Simulation summary

| Formula | Symmetry | Case | Method | Remark | Result |
|---|---|---|---|---|---|
| BaHOBr(0 1 0) slab | Pnma, orthorhombic | film thickness 8.6 Å | LDA | - | calculated band-gap energy 4.02 eV |
| Sc4SbTe3S | Cm, monoclinic | - | PBEsol | - | ΔEf -1.33 eV/atom |
| Au3GaSn(0 1 0) slab | P21/m, monoclinic | film thickness 8.4 Å | r²SCAN | - | surface energy σ 0.71 J/m^2 |
| Pd2InAl | P4/mmm, tetragonal | - | PET-OMat-S (machine-learned potential) | - | volume 16.3 A^3/atom |
| Ta2VO6(1 0 0) slab | P42/mnm, tetragonal | film thickness 4.8 Å | r²SCAN | not the ground state | electron affinity 4.29 eV |
| GaAl6BN8 | F-43m, cubic | neutral Li at an interstitial site (Li_i), calculated in a cell of 32 atoms | r2SCAN+SOC | doubtful | M_tot per cell 0.064 μB; maximum spin magnetic moment on a single atom 0.038 μB |
| Mg3BN3 (magnesium boron nitride) | P63/m, hexagonal | (0001) facet, film thickness 4.5 Å | sX-LDA | - | calculated band-gap energy 2.47 eV |
| PdCuSn2 | P-3m1, trigonal | - | MACE-MPA-0 (machine-learned potential) | - | incompressibility 81 GPa |
| Ra2IrNiO6 | Fm-3m, cubic | neutral Ni interstitial (Ni_i), 30-atom simulation cell, with respect to the elemental phases | r2SCAN+rVV10 | doubtful: it includes the strain energy of another functional's geometry | defect formation enthalpy ΔHf 2.05 eV |
| Hf5TiMo2C4N4 | C2, monoclinic | - | PBEsol | - | average DOS within approximately ±0.4 eV of the Fermi level 0.344 states/eV per atom; E_mix (ref. Ti3MoC2N2 and Hf3MoC2N2, both Imm2) 17.79 meV/atom |
| Mg4MnSTe4 | I-4 | (100) surface, 14.7 Å film | PBEsol | - | maximum spin magnetic moment on a single atom 4.257 μB |
| CaZnAsCl | R-3m, rhombohedral | sheet, 2-layer | HSEsol | - | electron effective mass m* 0.11 m0 |
| Sc4Ni4Ga3Si | P2/m, monoclinic | - | PBEsol | - | ΔEf -0.69 eV/atom |
| TaWC2(11-20) slab | P-6m2, hexagonal | film thickness 4.4 Å | HSE06 | - | calculated band-gap energy 0.00 eV |
| Ag2Hg6BiSbO12 | R-3, rhombohedral | - | PBEsol | doubtful: the gap is so narrow that the bands may be inverted | electron effective mass m* 0.69 m0 |
| GaS2 | P-1, triclinic | sheet, 3-layer | rSCAN | - | VBM depth below vacuum 5.29 eV |